Computed values

## am-InGaZnO4, O atom (bonded to 1 In, 1 Ga and 1 Zn; 2.74 Å from the defect) at an O vacancy holding one H (charge -1; as H on metal; the missing O was bonded to 2 In and 1 Zn; nearest metals In at 2.0 Å, In at 2.1 Å, Zn at 2.4 Å, Ga at 2.8 Å and Ga at 2.9 Å)
HSE06 on r2SCAN geometries results
remark: such values missed their lab check; a learned potential made the glass; metals trap two of the electrons, and in HSE06 such forms are almost never as stable as charge +1
¹⁷O quadrupole coupling C_Q (eQV_zz/h): 4.11 MHz